First-principles data

According to DFT-LDA, CrZrCN (R3m) (remark: not the ground state) has a density of states within about 0.2 eV of the Fermi energy of 0.635 states/eV per atom, an average Fermi velocity of 2.797 10⁵ m/s, a spin polarization P close to the Fermi level of 50.66 % and a largest local magnetic moment (spin contribution) of 1.961 μ_B.
According to r²SCAN+rVV10, TiPtSe2Te2 (P-3m1) has a magnetic moment of 0.05 μB per atom.
According to optB88-vdW, InSbSTe2 (R3m) has a ΔE_f of -0.31 eV atom⁻¹.
Measurements on Lu2O3 (Ia-3) find a static permittivity of 12.9 (polycrystal, 298 K). According to DFT (PBEsol), A-type lutetium(III) oxide (P-3m1) has an ε_s of 20.1.
According to RPBE, γ-molybdenum monocarbide (P-6m2) (at a pressure of 9 GPa) has a lowest zone-centre optic mode frequency (negative when imaginary) of 545.8 cm⁻¹.
Experimentally, Si (Fd-3m) has a shear modulus of 64.1 GPa, a longitudinal speed of sound of 8.47 km/s and a transverse speed of sound of 5.84 km/s (approximate). Experimentally, Si (cubic, Fd-3m) has a Poisson's ratio of 0.28. Experimentally, Si (diamond, Fd-3m) has a Young's modulus of 169 GPa (298 K, in the (111) plane) and a Knoop hardness of 1150 kgf/mm² (300 K). According to DFT (PBEsol), elemental silicon-XII (remark: doubtful) has a shear modulus (VRH average) of 64.73 GPa, a Hill-averaged Young's modulus of 155.3 GPa, a ν (Hill average) of 0.199, a Vickers hardness (empirical model) of 9.775 GPa, a longitudinal sound velocity v_l (polycrystalline) of 8.095 km s⁻¹ and a transverse acoustic velocity v_T in polycrystalline form of 4.960 km s⁻¹.
At the DFT (PBEsol) level, rock-salt YAs (Fm-3m) shows a density of states within about 0.2 eV of the Fermi energy of 0.117 states/eV per atom, a shear modulus (VRH average) of 54.02 GPa, a Hill-averaged Young's modulus of 133.1 GPa, an elastic constant C11 of 200.2 GPa, an elastic constant C12 of 24.04 GPa and an elastic constant C44 of 38.51 GPa.
According to DFT (PBE), Cd4S3Se (P3m1) has an atomic volume of 27.0 Å³ per atom.
At the DFT (PBE) level, scandium orthotantalate (Pbcn) (at the lattice parameters of AlTaO4) shows a directional harmonic mean hole mass ⟨1/m_h*⟩⁻¹ of 1.982 m0.
At the rSCAN level, cobalt monoboride (Pnma) (at a pressure of 2.5 GPa) (remark: doubtful) shows a density of states within about 0.2 eV of the Fermi energy of 0.177 states/eV per atom.
According to PET-OMat-S+D3(BJ) (machine-learned potential), GeSi5N8 (I-4) has a ΔE_f of -1.03 eV atom⁻¹.
At the DFT (r2SCAN) level, Ga4N3P (P3m1) shows a unit-cell parameter a of 3.341 Å, a length of lattice vector c of 11.07 Å, a calculated density of 5.462 g/cm³ and an average nearest-neighbor distance of 1.997 Å.
According to r²SCANh, Y3Al2InN6 (P31m) has a computed smallest direct gap of 2.406 eV.
According to DFT (r2SCAN), cubic YOF (F-43m) has a relative total energy (P4/nmm phase taken as zero) of 30.22 meV atom⁻¹.
At the WC level, PtPd2Co3Si3 (Amm2) shows a magnetic moment of 0.18 μB per atom.
According to DFT (PBE), Co3Ag3Ga2 (Pmmm) has a unit-cell parameter a of 3.908 Å, a b lattice parameter of 4.010 Å, a length of lattice vector c of 7.435 Å, a calculated density of 9.120 g/cm³ and an average nearest-neighbor distance of 2.596 Å.
At the DFT (PBEsol) level, FeRu (Pm-3m) shows a magnetic moment of 0.00 μB per atom.
At the PBE+D3(BJ) level, AuSn3 (Fm-3m) shows a ΔE_f of -0.01 eV atom⁻¹.
According to MACE-MPA-0+D3(BJ) (machine-learned potential), hafnium titanate (I-4m2) has an atomic volume of 12.8 Å³ per atom.
At the DFT (PBEsol) level, AgSnAs (P4_2/mmc) shows an atomic volume of 25.5 Å³ per atom.
At the PBE+D3(BJ) level, Cd4TeS3 (P-43m) (+1.6% uniaxial strain along [111]) shows a directional harmonic mean hole mass ⟨1/m_h*⟩⁻¹ of 0.233 m0.
According to SevenNet-l3i5 (machine-learned potential), KScZr2O6 (P4/mmm) has a lowest zone-centre optic mode frequency (negative when imaginary) of -297.0 cm⁻¹.
According to MACE-MPA-0 (machine-learned potential), Co2Ni2CuPd (P3m1) (-1% uniaxial strain parallel to [0001]) has a total energy per atom referenced to zero strain of 1.117 meV atom⁻¹ and a σ (uniaxial, tension positive) of -2.986 GPa.
At the mBJ level, Sr3HfTi2O9 (Cmmm) shows a computed bandgap energy of 3.21 eV.